Computed values

formula & symmetry & case & functional & remark & E_f [eV/atom] \\
\hline
InAlNSb & P3m1 & - & DFT (PBEsol) & - & -0.01 \\
BiSbSeTe2 & C2/m & - & PBE+D3 & doubtful: it includes the strain energy of another functional's geometry & -0.25 \\
InAlPSb & P3m1 & - & PET-OMat-S (machine-learned potential) & - & -0.15 \\
ReSSe & P-3m1 & 2D slab, 1L & r2SCAN+rVV10 & doubtful: it includes the strain energy of another functional's geometry & -0.17 \\
Cu3S4 & Fd-3m & - & DFT (PBEsol) & - & -0.08 \\
CdHgSSe & P3m1 & - & PET-MAD-S 1.6 (machine-learned potential) & - & -0.52 \\
Pb2GeSiO8 & C2/m & - & r2SCAN meta-GGA & - & -1.53 \\
InGaPSb & R3m & - & PET-OMAD-S (machine-learned potential) & - & -0.06 \\
MnCo3 & Pm-3m & - & vdW-DF-C09 & doubtful & 0.05 \\
Y3Sc3FeP2 & Amm2 & - & DFT (PBEsol) & - & -0.75 \\
diindium pentatelluride (In2Te5) & Cmc21 & 2D slab, 1L & rev-vdW-DF2 & - & -0.09 \\
Ba2YInSe5 & Cmc21 & - & DFT (PBEsol) & - & -1.65 \\
TaTi4C5 & R-3m & - & PET-MAD-S 1.6 (machine-learned potential) & - & -1.01 \\
NbWS2Se2 & Pm & - & PBE+D3(BJ) & - & -0.86 \\
Mg2Zn2TeSe3 & R3m & - & optB88-vdW & doubtful: it includes the strain energy of another functional's geometry & -0.88 \\
B2GaAl2P5 & R3m & - & r2SCAN+rVV10 & doubtful: it includes the strain energy of another functional's geometry & -0.32 \\
Li2AgSb & Cmcm & - & DFT (PBE) & - & -0.42 \\
LiB2C4 & Amm2 & - & DFT (PBEsol) & - & 0.00 \\
ordered GaAs0.8Sb0.2 & R3m & - & PET-MAD-S 1.6+D3(BJ) (machine-learned potential) & - & -0.38 \\
Sc4O3SeS2 & C2 & - & SevenNet-l3i5 (machine-learned potential) & - & -2.46 \\
ordered Cd0.25Zn0.75O & Amm2 & - & DFT-LDA & - & -1.57 \\
spinel ZnIn2O4 & Fd-3m & - & r2SCAN+D4 & - & -1.80 \\
GeSn4SiN8 & Pm & - & DFT (PBE) & - & 0.12 \\
GaSc3SeTe5 & Pm & - & r2SCAN meta-GGA & doubtful: it includes the strain energy of another functional's geometry & -1.19 \\